[RPBE] pseudomorphic V on bare cubic TaN(100) (remark: the same calculation in r2SCAN+rVV10 missed its lab check on wetting; includes a change of the substrate itself; a soft, vacancy-free slab, unlike the real crystal; the slab's layers can slide, which moves energies by 0.2 eV): formation energy per atom of monolayer 3 relative to the unstrained bulk metal = -0.16 eV
[DFT (PBEsol)] epitaxial Ta film lattice-matched in plane to bare cubic TaN(100) (remark: the same calculation in r2SCAN+rVV10 missed its lab check on wetting; a layer relaxed to another structure in this method; a soft, vacancy-free slab, unlike the real crystal; the slab's layers can slide, which moves energies by 0.2 eV): formation energy per atom of monolayer 3 relative to the unstrained bulk metal = -0.13 eV
[r²SCAN+rVV10] pseudomorphic Rh overlayer on Cu(100) (remark: this method missed its lab check on wetting): formation energy per atom of monolayer 3 relative to the unstrained bulk metal = 0.12 eV
[rev-vdW-DF2] pseudomorphic Pb overlayer on Zr(0001) (remark: the same calculation in r2SCAN+rVV10 missed its lab check on wetting; the program warned about an electronic state; a layer relaxed to another structure in this method): formation energy per atom of monolayer 3 relative to the unstrained bulk metal = 0.11 eV
[RPBE] epitaxial W film lattice-matched in plane to bare cubic TaN(100) (remark: the same calculation in r2SCAN+rVV10 missed its lab check on wetting; includes a change of the substrate itself; a soft, vacancy-free slab, unlike the real crystal; the slab's layers can slide, which moves energies by 0.2 eV): formation energy per atom of monolayer 3 relative to the unstrained bulk metal = 0.26 eV
[rev-vdW-DF2] pseudomorphic Cu on Pd(100) (remark: the same calculation in r2SCAN+rVV10 missed its lab check on wetting; the program warned about an electronic state): formation energy per atom of monolayer 3 relative to the unstrained bulk metal = 0.02 eV
[r²SCAN+rVV10] pseudomorphic Au overlayer on Pt(100) (remark: this method missed its lab check on wetting; the program warned about an electronic state): formation energy per atom of monolayer 3 relative to the unstrained bulk metal = 0.00 eV
[RPBE] pseudomorphic Ru overlayer on Ti(0001) (remark: the same calculation in r2SCAN+rVV10 missed its lab check on wetting; the slab's magnetism may be an artefact): formation energy per atom of monolayer 3 relative to the unstrained bulk metal = 0.19 eV
[rev-vdW-DF2] pseudomorphic Ni on Pt(110) (remark: the same calculation in r2SCAN+rVV10 missed its lab check on wetting; two layers have merged into one denser, buckled layer): formation energy per atom of monolayer 3 relative to the unstrained bulk metal = -0.14 eV
[RPBE] pseudomorphic Zr on bare cubic TaN(100) (remark: the same calculation in r2SCAN+rVV10 missed its lab check on wetting; includes a change of the substrate itself; a soft, vacancy-free slab, unlike the real crystal; the slab's layers can slide, which moves energies by 0.2 eV): formation energy per atom of monolayer 3 relative to the unstrained bulk metal = -0.15 eV
[RPBE] epitaxial Rh film lattice-matched in plane to bare cubic TaN(100) (remark: the same calculation in r2SCAN+rVV10 missed its lab check on wetting; includes a change of the substrate itself; a form with a torn or sheared substrate is lower; a soft, vacancy-free slab, unlike the real crystal; the slab's layers can slide, which moves energies by 0.2 eV): formation energy per atom of monolayer 3 relative to the unstrained bulk metal = 0.07 eV
[DFT (PBEsol)] pseudomorphic Co on Pt(110) (remark: the same calculation in r2SCAN+rVV10 missed its lab check on wetting; two layers have merged into one denser, buckled layer; a layer relaxed to another structure in this method): formation energy per atom of monolayer 3 relative to the unstrained bulk metal = -0.39 eV